Calculated properties

ScLaBiAlO6 (R3) | SevenNet-l3i5 (machine-learned potential) | formation energy: -2.62 eV per atom
Ga6PN5 (P31m) | r²SCAN | formation energy: -0.51 eV per atom
HfZrTaN3 (P-3m1) | PBE | formation energy: -1.44 eV per atom
KAgWCl6 (F-43m) | PBEsol | formation energy: -0.89 eV per atom
Sr2Ge2As3Cl3 (Cm) | PBE | formation energy: -0.97 eV per atom
ZrW5N6 (C2/m) | MACE-MPA-0 (machine-learned potential) | formation energy: -0.31 eV per atom
YSi2NbO8 (I-4m2) | PBE | formation energy: -2.90 eV per atom
Rb2ZnCuCl6 (P-3m1) | SevenNet-l3i5 (machine-learned potential) | formation energy: -1.31 eV per atom
AlTa2C3 (Cmcm) | LDA | formation energy: -0.37 eV per atom
MgScSe2I (P2/m) | PBE | formation energy: -1.12 eV per atom
InGa2N3 (P3m1) | SevenNet-0 (machine-learned potential) | formation energy: -0.25 eV per atom
PtCdSeTe (P4/mmm) | r²SCAN | formation energy: -0.28 eV per atom
Hf2TiMoN4 (R3m) | PBE | formation energy: -1.32 eV per atom
Sr2HfSnO6 (I4/m) | PBEsol | formation energy: -2.94 eV per atom
Hf3MoN2 (Cc) | r2SCAN+D3(BJ)-ATM (remark: doubtful: it includes the strain energy of another functional's geometry) | formation energy: -1.17 eV per atom
Ti7Ag3Al4 (P4mm) | PBE | formation energy: -0.22 eV per atom
LaYAl2O6 (Fm-3m) | TPSS (remark: doubtful: it includes the strain energy of another functional's geometry) | formation energy: -3.39 eV per atom
Ga4TeSe3 (P3m1) | vdW-DF-cx | formation energy: -0.51 eV per atom
SbTaN2O (Fmmm) | PBE | formation energy: -0.76 eV per atom
SnWS4 (P-6m2) | r²SCAN (remark: doubtful: it includes the strain energy of another functional's geometry) | formation energy: -0.44 eV per atom
Sn3Se2Te (P-3m1) | r²SCAN | formation energy: -0.35 eV per atom
CdIn2Se4 (I-42m) | PET-MAD-S 1.6 (machine-learned potential) | formation energy: -0.73 eV per atom
ZrTi3S8 (C222) | r²SCAN | formation energy: -1.42 eV per atom
CdHgSe2 (P3m1) | r²SCAN (remark: doubtful: it includes the strain energy of another functional's geometry) | formation energy: -0.49 eV per atom